Simulation summary

At the r2SCAN level, PbS$_{2}$SeSn$_{2}$ (Cmc2$_{1}$) shows a lattice parameter a of 17.91 Å, a lattice constant b of 6.159 Å, a lattice parameter c of 6.080 Å, a crystal density of 5.819 g/cc, an average nearest-neighbor distance ⟨d$_{NN}$⟩ of 2.738 Å and a mean nearest-neighbour (NN) distance of selenium for a coordination number of 6 of 3.036 Å.

At the HSE06+D3 level, a freestanding sheet of H$_{2}$S$_{2}$Sr shows a lattice parameter a of 4.654 Å and a vertical height h between the lowest and highest atoms of 5.394 Å.

According to r2SCAN, AlCu$_{2}$InS$_{2}$Se$_{2}$ (P1) has a lattice parameter a of 5.548 Å, a lattice constant b of 5.551 Å, a lattice parameter c of 6.768 Å, a crystal density of 4.782 g/cc, an average nearest-neighbor distance ⟨d$_{NN}$⟩ of 2.338 Å and a mean nearest-neighbour (NN) distance of selenium for a coordination number of 4 of 2.473 Å.

According to r2SCAN, delta-Al$_{3}$Pd$_{2}$ (P$\bar{3}$m1) has a lattice parameter a of 4.210 Å, a lattice parameter c of 5.175 Å, a crystal density of 6.140 g/cc, an average nearest-neighbor distance ⟨d$_{NN}$⟩ of 2.534 Å and a mean nearest-neighbour (NN) distance of aluminum for a coordination number of 6 of 2.626 Å. When it is measured, a = 4.22, c = 5.15 Å (Ni2Al3 type (D5_13), hexagonal, X-ray diffraction) and the density is 6.132 g/cm³ (X-ray).